DFT results

compound; space group; case; method; remark; result
InSbS3; Pnma; -; MACE-MPA-0 (machine-learned potential); -; formation enthalpy -0.42 eV atom⁻¹
TiNi2Pb; Fm-3m; on the lattice of TiNi2Sn; r2SCAN; without LO-TO splitting; highest Γ-point phonon frequency 214 1/cm
Cd2Hg3STe4; Cm; -; Stillinger-Weber (force field); -; mean atomic volume 31.8 Å^3/atom
SnPbSe2; P6_3mc; -; BEEF-vdW; -; mean atomic volume 36.5 Å^3/atom
RuRh2In3; P4/mmm; -; HSE06; -; mean atomic volume 16.3 Å^3/atom
Heusler Co2MnGa; Fm-3m; +2% biaxial strain in the (111) plane; HSE06; doubtful; min. optical phonon freq. at Γ (imag. as negative) 160.6 1/cm
Na2MoBr6; R-3; -1.5% uniaxial strain along [11-20]; SOGGA; -; "density of states within about 0.2 eV of the Fermi energy 0.611 states/eV per atom; electron spin polarization in an energy window around E_F 100 %; largest local magnetic moment (spin contribution) 1.693 Bohr magnetons"
Nd2CuO4-type La2PdO4; -; on the lattice of La2CuO4; HSE06; doubtful; calculated smallest direct gap 1.527 eV